{"compound": "Al2ZnSe2S2", "space_group": "C2, no. 5", "method": "DD-r2SCANH with spin-orbit coupling", "theoretical band gap [eV]": 4.15}
{"compound": "Al3Mn", "space_group": "P-6m2, no. 187", "method": "r2SCAN meta-GGA", "largest atomic moment [μB]": 2.52, "magnetisation [T]": 0.07, "size of the spin polarisation at Fermi level [%]": 14, "lead of parallel spins over the best other order [meV per magnetic atom]": -41}
{"compound": "Zn3HgS4", "space_group": "Pmn21, no. 31", "system": "As_S", "method": "r2SCAN, against HSE06's band edges", "defect's donor level, below the conduction-band bottom [eV]": 1.97, "defect's acceptor level, above the valence-band top [eV]": 0.82, "defect's deepest level, from the nearer band edge [eV]": 0.82}
{"compound": "In2CdCo", "space_group": "P42/mnm, no. 136", "method": "r2SCAN+rVV10", "shear modulus [GPa]": 47, "Young's modulus [GPa]": 117}
{"compound": "Mo2GdRbO8", "space_group": "Pbcn, no. 60", "method": "r2SCAN meta-GGA", "density [g/cm³]": 4.70, "energy above competing phases [meV/atom]": -33, "cohesive energy [eV/atom]": 5.85}
{"compound": "NaTl", "space_group": "P63/mmc", "system": "(10-12) surface", "method": "r2SCAN+rVV10", "surface energy [J/m²]": 0.43}
{"compound": "BiNi2Sc5", "space_group": "I4/mcm, no. 140", "method": "r2SCAN meta-GGA", "remark": "the magnetic order is undecided", "largest atomic moment [μB]": 0.18, "magnetisation [T]": 0.08, "size of the spin polarisation at Fermi level [%]": 27, "lead of parallel spins over the best other order [meV per magnetic atom]": 0.0}
{"compound": "AsTeSe4", "space_group": "C2/m", "method": "r2SCAN+rVV10", "volume [Å³ per atom]": 25.1}
{"compound": "Co4ZrSc5", "space_group": "P4/mmm, no. 123", "system": "double counting: fixed, kelvin: 600", "method": "r2SCAN+DMFT at 600 K with a fixed double counting", "magnetic ions' share of the states at the poorer edge of the gap by DMFT, taken as 0 if there is no gap or a wide band sets it [%]": 0.00}
{"compound": "MoTaB (170) surface", "space_group": "Cmcm, no. 63", "method": "r2SCAN meta-GGA", "surface energy [J/m²]": 3.55}
{"compound": "Al8In3NdSb12", "space_group": "P1, no. 1", "method": "HSEsol", "remark": "4f moments left out", "net magnetic moment [μB per atom]": 0.00}
{"compound": "Nb3Ir", "space_group": "Pm-3n", "system": "(210) surface", "method": "r2SCAN meta-GGA", "work function [eV]": 4.12}
{"compound": "W7HfSi16O48", "space_group": "C2, no. 5", "method": "r2SCAN+U", "density [g/cm³]": 5.00, "energy above competing phases [meV/atom]": 80}
{"compound": "YSc2Mg2", "space_group": "Cmcm", "method": "DFT (PBEsol)", "bulk modulus [GPa]": 49}
{"compound": "CsCl-type AlRh", "system": "V_Al[0]", "method": "r2SCAN meta-GGA", "change of the net moment by a vacancy [μB]": 0.00}
{"compound": "CaNb4O6", "space_group": "P4/mmm", "method": "HSE06 hybrid DFT", "theoretical band gap [eV]": 0.00}
{"compound": "MoSc3N4", "space_group": "P2/c, no. 13", "method": "HSE06 hybrid DFT", "volume [Å³ per atom]": 10.8}
{"compound": "CsSbTeO6", "space_group": "Imma, no. 74", "method": "HSE06 hybrid DFT", "volume [Å³ per atom]": 14.8}
{"compound": "NbSmN2 (103) surface", "space_group": "Pnma, no. 62", "method": "r2SCAN meta-GGA", "surface energy [J/m²]": 1.89}
{"compound": "ZnMo8O10", "space_group": "Cc", "method": "r2SCAN+U", "net magnetic moment [μB per atom]": 0.21}
{"compound": "Mg3Sb2", "space_group": "Ia-3, no. 206", "method": "r2SCAN meta-GGA", "electronic permittivity by r2SCAN": 8.31}
{"compound": "ZnCa5O6", "space_group": "C2/m, no. 12", "method": "r2SCAN meta-GGA", "volume [Å³ per atom]": 13.1}
{"compound": "Mg2Ag5Sn", "space_group": "Pbam", "system": "interstitial Be", "method": "r2SCAN meta-GGA", "binding energy of one added Be atom [eV]": -1.33, "volume that one added Be atom takes up [Å³]": 17.4, "change of the cell's net moment with one Be atom added [μB]": 0.00}
{"compound": "NiNb4Si", "space_group": "P4/mcc, no. 124", "method": "r2SCAN meta-GGA", "volume [Å³ per atom]": 15.9}